We ran r²SCAN on hexagonal Hf4GaAsN2 in #187 and found that its 5d orbital population per Hf atom (occupied states) is 2.8, its hafnium 5d band centre (filled states only, Fermi level at zero) is -3.42 eV, its 4s orbital population per Ga atom (occupied states) is 1.2, its gallium 4s band centre (filled states only, Fermi level at zero) is -6.57 eV, its 4p orbital population per Ga atom (occupied states) is 2.2 and its gallium 4p band centre (filled states only, Fermi level at zero) is -2.75 eV. When tetragonal YNiGa3Ge in #107 is calculated with r²SCAN, the 4p orbital population per Ga atom (occupied states) is 2.1, the gallium 4p band centre (filled states only, Fermi level at zero) is -4.01 eV, the 4s orbital population per Ge atom (occupied states) is 1.3, the germanium 4s band centre (filled states only, Fermi level at zero) is -8.80 eV, the 4p orbital population per Ge atom (occupied states) is 2.7 and the germanium 4p band centre (filled states only, Fermi level at zero) is -3.49 eV. We ran r²SCAN on hexagonal Sc3PtAu2In3 in #189 and found that its 5s orbital population per In atom (occupied states) is 1.2, its indium 5s band centre (filled states only, Fermi level at zero) is -6.13 eV, its 5p orbital population per In atom (occupied states) is 2.5 and its indium 5p band centre (filled states only, Fermi level at zero) is -2.92 eV. When tetragonal Y2MgPd in #123 is calculated with r²SCAN, the 4d orbital population per Y atom (occupied states) is 2.2, the yttrium 4d band centre (filled states only, Fermi level at zero) is -1.72 eV, the 4d orbital population per Pd atom (occupied states) is 9.3 and the palladium 4d band centre (filled states only, Fermi level at zero) is -3.38 eV. When triclinic C20H20N2O8 in #2 is calculated with r2SCAN+rVV10, the 2p orbital population per N atom (occupied states) is 3.5 and the N 2p-band center vs. VBM (occupied states) is -6.09 eV. When green phase BaDy2CuO5 is calculated with r2SCAN+U, the 2p orbital population per O atom (occupied states) is 5.1 and the O 2p-band center vs. VBM (occupied states) is -1.92 eV. We ran r²SCAN on SrPtF6 in R-3 and found that its 5d orbital population per Pt atom (occupied states) is 7.3, its Pt 5d-band center vs. VBM (occupied states) is -3.08 eV, its 2p orbital population per F atom (occupied states) is 5.6 and its F 2p-band center vs. VBM (occupied states) is -3.33 eV. When orthorhombic LiCe2GaS5 in #36 is calculated with r²SCAN, the 5d orbital population per Ce atom (occupied states) is 1.7, the 4f orbital population per Ce atom (occupied states) is 1.2, the Ce 4f-band center vs. VBM (occupied states) is -0.31 eV, the 4s orbital population per Ga atom (occupied states) is 0.9, the Ga 4s-band center vs. VBM (occupied states) is -8.75 eV and the 4p orbital population per Ga atom (occupied states) is 1.7. When monoclinic Pd2As2O7 in #15 is calculated with r²SCAN, the 4d orbital population per Pd atom (occupied states) is 8.5, the Pd 4d-band center vs. VBM (occupied states) is -1.50 eV, the 4s orbital population per As atom (occupied states) is 0.6, the As 4s-band center vs. VBM (occupied states) is -10.21 eV, the 4p orbital population per As atom (occupied states) is 1.2 and the As 4p-band center vs. VBM (occupied states) is -6.38 eV. When orthorhombic MoRh5Pt2 in #55 is calculated with r²SCAN, the 4d orbital population per Mo atom (occupied states) is 5.0, the molybdenum 4d band centre (filled states only, Fermi level at zero) is -3.49 eV, the 4d orbital population per Rh atom (occupied states) is 8.2, the rhodium 4d band centre (filled states only, Fermi level at zero) is -2.96 eV, the 5d orbital population per Pt atom (occupied states) is 8.8 and the platinum 5d band centre (filled states only, Fermi level at zero) is -4.21 eV. When tetragonal Ba2AgZn in #123 is calculated with r²SCAN, the 5p orbital population per Ba atom (occupied states) is 6.0, the barium 5p band centre (filled states only, Fermi level at zero) is -14.21 eV, the 4d orbital population per Ag atom (occupied states) is 9.9, the silver 4d band centre (filled states only, Fermi level at zero) is -4.78 eV, the 3d orbital population per Zn atom (occupied states) is 10 and the zinc 3d band centre (filled states only, Fermi level at zero) is -7.21 eV. We ran r²SCAN on YScCuZn in F-43m and found that its 3d orbital population per Zn atom (occupied states) is 9.9 and its zinc 3d band centre (filled states only, Fermi level at zero) is -7.29 eV. We ran r2SCAN+U on rhombohedral NaCd2PuO6 in #146 and found that its 4d orbital population per Cd atom (occupied states) is 9.9, its Cd 4d-band center vs. VBM (occupied states) is -6.49 eV, its 6d orbital population per Pu atom (occupied states) is 1.7, its Pu 6d-band center vs. VBM (occupied states) is -3.46 eV, its 5f orbital population per Pu atom (occupied states) is 4.7 and its Pu 5f-band center vs. VBM (occupied states) is -1.85 eV. When triclinic C5H8N6OS2 in #2 is calculated with r2SCAN+rVV10, the 2p orbital population per N atom (occupied states) is 3.7, the N 2p-band center vs. VBM (occupied states) is -5.46 eV, the 3p orbital population per S atom (occupied states) is 3.8 and the S 3p-band center vs. VBM (occupied states) is -2.54 eV. We ran r2SCAN+rVV10 on triclinic C40H24S2 in #2 and found that its 2p orbital population per C atom (occupied states) is 3.1, its C 2p-band center vs. VBM (occupied states) is -5.82 eV, its 1s orbital population per H atom (occupied states) is 0.7, its H 1s-band center vs. VBM (occupied states) is -6.54 eV, its 3p orbital population per S atom (occupied states) is 3.9 and its S 3p-band center vs. VBM (occupied states) is -4.22 eV. We ran r²SCAN on La4FeAu in C2/c and found that its 5d orbital population per La atom (occupied states) is 2.3, its lanthanum 5d band centre (filled states only, Fermi level at zero) is -1.38 eV, its 4f orbital population per La atom (occupied states) is 0.2, its lanthanum 4f band centre (filled states only, Fermi level at zero) is -1.14 eV, its 3d orbital population per Fe atom (occupied states) is 6.7 and its iron 3d band centre (filled states only, Fermi level at zero) is -2.16 eV. We ran r²SCAN on orthorhombic LiHgZn2F8 in #65 and found that its 5d orbital population per Hg atom (occupied states) is 9.6, its Hg 5d-band center vs. VBM (occupied states) is -4.94 eV, its 3d orbital population per Zn atom (occupied states) is 9.9, its Zn 3d-band center vs. VBM (occupied states) is -3.13 eV, its 2p orbital population per F atom (occupied states) is 5.7 and its F 2p-band center vs. VBM (occupied states) is -2.67 eV. We ran r2SCAN+U on rhombohedral ZnTiSn(PO4)3 in #161 and found that its 5p orbital population per Sn atom (occupied states) is 0.9, its Sn 5p-band center vs. VBM (occupied states) is -8.50 eV, its 3p orbital population per P atom (occupied states) is 1.0, its P 3p-band center vs. VBM (occupied states) is -7.80 eV, its 2p orbital population per O atom (occupied states) is 5.0 and its O 2p-band center vs. VBM (occupied states) is -5.53 eV. When Cr2Pt9Sb in P4/mmm is calculated with r²SCAN, the 3d orbital population per Cr atom (occupied states) is 4.8, the chromium 3d band centre (filled states only, Fermi level at zero) is -2.09 eV, the 5d orbital population per Pt atom (occupied states) is 9.0, the platinum 5d band centre (filled states only, Fermi level at zero) is -3.61 eV, the 5s orbital population per Sb atom (occupied states) is 1.7 and the antimony 5s band centre (filled states only, Fermi level at zero) is -10.38 eV. We ran r²SCAN on Ag4SeF2 in Fdd2 and found that its 4d orbital population per Ag atom (occupied states) is 9.9, its silver 4d band centre (filled states only, Fermi level at zero) is -3.29 eV, its 4p orbital population per Se atom (occupied states) is 4.8, its selenium 4p band centre (filled states only, Fermi level at zero) is -3.28 eV, its 2p orbital population per F atom (occupied states) is 5.7 and its fluorine 2p band centre (filled states only, Fermi level at zero) is -4.66 eV. When triclinic C20H20AsF6O4S12 in #2 is calculated with r2SCAN+rVV10, the 2p orbital population per F atom (occupied states) is 5.4 and the fluorine 2p band centre (filled states only, Fermi level at zero) is -6.05 eV. When KGaUBr6 in P-31c is calculated with r2SCAN+U, the 3p orbital population per K atom (occupied states) is 6.0, the K 3p-band center vs. VBM (occupied states) is -12.99 eV, the 4s orbital population per Ga atom (occupied states) is 2.0, the Ga 4s-band center vs. VBM (occupied states) is -2.75 eV, the 4p orbital population per Ga atom (occupied states) is 0.9 and the 6d orbital population per U atom (occupied states) is 2.2. We ran r²SCAN on SrCu4Zn8 in I4/mmm and found that its 3d orbital population per Cu atom (occupied states) is 9.8, its copper 3d band centre (filled states only, Fermi level at zero) is -3.35 eV, its 3d orbital population per Zn atom (occupied states) is 10 and its zinc 3d band centre (filled states only, Fermi level at zero) is -7.61 eV. When monoclinic CuTeSe4 in #13 is calculated with r2SCAN+rVV10, the 3d orbital population per Cu atom (occupied states) is 9.7, the copper 3d band centre (filled states only, Fermi level at zero) is -2.31 eV, the 5s orbital population per Te atom (occupied states) is 2.0, the tellurium 5s band centre (filled states only, Fermi level at zero) is -11.16 eV, the 5p orbital population per Te atom (occupied states) is 3.6 and the tellurium 5p band centre (filled states only, Fermi level at zero) is -3.30 eV. We ran r²SCAN on monoclinic Ti6ON5 in #12 and found that its 3d orbital population per Ti atom (occupied states) is 2.5, its titanium 3d band centre (filled states only, Fermi level at zero) is -3.98 eV, its 2p orbital population per O atom (occupied states) is 5.0, its oxygen 2p band centre (filled states only, Fermi level at zero) is -6.81 eV, its 2p orbital population per N atom (occupied states) is 4.2 and its nitrogen 2p band centre (filled states only, Fermi level at zero) is -5.76 eV. We ran r²SCAN on tetragonal Pt5AlSb in #123 and found that its 5d orbital population per Pt atom (occupied states) is 9.0, its platinum 5d band centre (filled states only, Fermi level at zero) is -3.61 eV, its 3p orbital population per Al atom (occupied states) is 2.1, its aluminum 3p band centre (filled states only, Fermi level at zero) is -5.15 eV, its 5s orbital population per Sb atom (occupied states) is 1.6 and its antimony 5s band centre (filled states only, Fermi level at zero) is -10.79 eV. We ran r²SCAN on tetragonal Ca2Ni3RhP4 in #115 and found that its 3d orbital population per Ni atom (occupied states) is 8.9, its nickel 3d band centre (filled states only, Fermi level at zero) is -2.61 eV, its 4d orbital population per Rh atom (occupied states) is 8.4, its rhodium 4d band centre (filled states only, Fermi level at zero) is -3.34 eV, its 3p orbital population per P atom (occupied states) is 3.9 and its phosphorus 3p band centre (filled states only, Fermi level at zero) is -4.46 eV. We ran r2SCAN+rVV10 on monoclinic C14H9CuNO5 in #4 and found that its 2p orbital population per N atom (occupied states) is 2.8, its N 2p-band center vs. VBM (occupied states) is -5.87 eV, its 1s orbital population per H atom (occupied states) is 0.7, its H 1s-band center vs. VBM (occupied states) is -6.06 eV, its 3d orbital population per Cu atom (occupied states) is 9.2 and its Cu 3d-band center vs. VBM (occupied states) is -1.86 eV. When NaPbBrF2 in P4mm is calculated with r²SCAN, the 2p orbital population per F atom (occupied states) is 5.7 and the F 2p-band center vs. VBM (occupied states) is -2.98 eV. When ScTi3 in Pmm2 is calculated with r²SCAN, the 3d orbital population per Sc atom (occupied states) is 2.0, the scandium 3d band centre (filled states only, Fermi level at zero) is -1.22 eV, the 3d orbital population per Ti atom (occupied states) is 2.9 and the titanium 3d band centre (filled states only, Fermi level at zero) is -1.11 eV. We ran r2SCAN+rVV10 on Na2TlBiSe4 in P2/m and found that its 6s orbital population per Tl atom (occupied states) is 1.2, its Tl 6s-band center vs. VBM (occupied states) is -5.94 eV, its 6p orbital population per Tl atom (occupied states) is 1.5, its 6s orbital population per Bi atom (occupied states) is 2.0, its Bi 6s-band center vs. VBM (occupied states) is -9.79 eV and its 6p orbital population per Bi atom (occupied states) is 2.2. When monoclinic Y4SiSe2S in #10 is calculated with r²SCAN, the 4d orbital population per Y atom (occupied states) is 2.1, the 3p orbital population per Si atom (occupied states) is 3.2, the silicon 3p band centre (filled states only, Fermi level at zero) is -2.12 eV, the 4p orbital population per Se atom (occupied states) is 4.7, the selenium 4p band centre (filled states only, Fermi level at zero) is -4.74 eV and the 3p orbital population per S atom (occupied states) is 4.7.